* cubic NiP2: PBEsol calculated energy gap 0.00 eV [experiment: NiP2 (C2/c): optical gap = 0.73 eV (300 K, direct)]
* BaPd2P4 (I4/mmm, no. 139), at the lattice parameters of BaNi2P4: PBEsol phonon-limited in-plane resistivity ρ_ab at 300 K 27.41 micro-ohm cm, c-axis electron-phonon resistivity at 300 K 44.92 micro-ohm cm, electron-phonon coupling strength λ 0.370, mean free path l_e of conduction electrons at 300 K 8.156 nm
* PdCu4Sb (F-43m, no. 216), P = 12 GPa: r2SCAN lowest zone-center optical phonon frequency (negative if imaginary) 53.72 1/cm
* TaNb6Pd (I4/mmm): AM05 volume per atom 17.3 Å³/atom
* Ga2SbTe4 (I4/m, no. 87): PBEsol volume per atom 29.8 Å³/atom
* Cs2GeP2 (Ibam), -1.2% biaxial strain in the (100) plane: HSE06 calculated energy gap 1.94 eV
* Y2Co3Al (R-3m): PBEsol (remark: without LO-TO splitting) highest optical phonon frequency at Γ 373 1/cm
* TiNbWRu (Pmmm, no. 47): AM05 volume per atom 15.3 Å³/atom